Simulation summary

Task: estimate the GGA-PBEsol result for GaAl2N3 [P3m1] (at 3 GPa).
Answer: minimum optical phonon frequency ω_min at the Γ point (imaginary modes negative) 143.3 cm⁻¹, mean phonon thermal conductivity κph at a temperature of 300 K 141.9 W/(m K), lattice thermal conductivity κ⊥ (normal to c) at room temperature 170.6 W/(m K), κL along the c axis at room temperature 84.72 W/(m K) and isotopically pure lattice thermal conductivity κ_pure at room temperature, averaged over x, y and z 150.2 W/(m K)

Task: estimate the HSE result for Ca2Zn2SiGa [P-6m2].
Answer: computed bandgap 0.00 eV